Simulation summary

CH3-terminated amorphous SiO2 (4.1 Si-CH3 nm⁻²), intact adsorbed GaEt3, coverage 0.69 per nm² | r²SCAN on r²SCAN+rVV10 geometries (remark: one small patch, and a learned potential made the glass) | vacuum-level shift upon adsorption (vs. the adsorbate-free surface): 0.35 eV
glassy Ga2O3, Ga atom (bonded to 4 O; 2.52 Å from the defect) at interstitial H (charge -1; as a hydroxyl; nearest metals Ga at 2.5 Å, Ga at 2.5 Å, Ga at 2.6 Å, Ga at 2.7 Å and Ga at 2.7 Å) | r2SCAN (remark: not checked against measurements; a learned potential made the glass; metals trap two of the electrons, and in HSE06 such forms are almost never as stable as charge +1; includes a lasting rearrangement of the glass; without the cell's charged background, about 0.2 eV higher per unit of positive charge; with the core hole its sign may differ) | Ga 1s binding energy shift without final-state effects, relative to the Ga average in the defect-free film: 0.29 eV | initial-state Ga 1s core-level binding energy shift relative to the same atom in the defect-free structure: 0.28 eV
removal of NH2 from gaseous W(NH2)3 to leave W(NH2)2 | ωB97M-V//ωB97X-D3(BJ) (remark: not checked against measurements; a ground state's spin is unsure) | dissociation energy at 0 K: 4.18 eV
aqueous conversion of [Bi(NH3)3(H2O)3]³⁺ (roughly octahedral, singlet) to [Bi(NH3)3(H2O)5]³⁺ (dodecahedral, singlet), balanced by liquid water | ωB97M-V/SMD//B3LYP-D4 with no outer waters (remark: not checked against measurements) | standard Gibbs energy change (ΔG°, 25 °C): 7.2 kJ mol⁻¹
cymene adsorbed on Ru(10-11), cymene: p-cymene | optB88-vdW//rev-vdW-DF2 (remark: the same calculation in rev-vdW-DF2 missed its lab check on binding energies) | adsorption free energy in the harmonic approximation at 200 °C and 10 Pa: -1.38 eV | adsorption free energy in the harmonic approximation at 300 °C and 10 Pa: -1.07 eV | adsorption free energy in the harmonic approximation at 400 °C and 10 Pa: -0.76 eV
interstitially incorporated Cu in H-containing amorphous SiOCN (11% H), charge 0, mean over cells' lowest sites | r²SCAN+rVV10 on r²SCAN geometries (remark: not checked against measurements; the glass is a bond-switching model) | solution energy relative to bulk Cu: 2.00 eV | solution energy relative to a free copper atom: -2.13 eV
Ni(NH3)(OH)(H2O)4⁺ (aq), octahedral, triplet | ωB97M-V/SMD//B3LYP-D4 with no outer waters | q_IAO(Ni): 1.37 e | intrinsic atomic orbital charge on the ammonia ligand: 0.13 e | average IAO charge per water ligand: 0.08 e | IAO partial charge of the OH ligand: -0.80 e | q_IAO(most positive H): 0.429 e | Nα − Nβ on Ni: 1.77
adsorbate-free Si(001)-(2x1), band of the scissor of SiH2 bonded to C and Ge (one mode per cell) at the reacting site after the step SiH3CH3(g) → SiH2CH3* + H* (at the two atoms of one dimer (bare Si and bare Ge)), 2.4 nm² cell | rev-vdW-DF2 (remark: the product may have lower forms) | harm. freq.: 903 cm-1
amorphous gallium zinc oxide with an atomic Ga:Zn ratio of 1:2, Ga atom (neighbours O at 1.84, 1.84, 1.87 and 1.88 Å; nearest metal Ga at 3.02 Å; 2.66 Å from the defect) at interstitial H (charge 0; as H on metal; nearest metals Zn at 1.8 Å, Zn at 2.3 Å, Zn at 2.4 Å, Ga at 2.7 Å and Ga at 2.8 Å) | LAK on r²SCAN geometries (remark: a learned potential made the glass; the structure isn't a minimum in HSE06; this form is never the stable one in HSE06) | s-like net spin within the atom's PAW radius: -0.003 electrons | p spin population ρp inside the atom's PAW sphere: -0.005 electrons | d-projected spin population within the atomic PAW sphere: 0.000 electrons
glassy InGaZnO4, In atom (bonded to 5 O; 3.73 Å from the defect) at interstitial H (charge -1; as H on metal; nearest metals In at 1.8 Å, Zn at 2.0 Å, In at 2.2 Å, In at 2.7 Å and Zn at 2.8 Å) | HSE06 on r²SCAN geometries (remark: such values missed their lab check, which had only other elements; a learned potential made the glass; usually not the lowest form at this charge) | C_Q(¹¹⁵In): -145 MHz
N on O's site in a stack of amorphous HfO2 between Pt(111) electrodes, 0.9 Å from the electrode's outer plane at interface 1, at a site bonded to 2 Hf + 1 Pt, 9.9×10¹³ per cm² | PBEsol (remark: one site in one model; the defect moves or rebonds away from this site; includes a wider rearrangement of the stack; not checked against measurements) | E_form (EF = electrode Fermi level, μ referenced to molecular N2 and O2): 2.77 eV
PCl3 on fluorinated α-Al2O3(0001) with 15.3 bridging F/nm², coverage 0.73 per nm², intact | RPBE-D3//r²SCAN+rVV10 (remark: not checked against measurements) | binding energy to the surface (negative if bound): -0.31 eV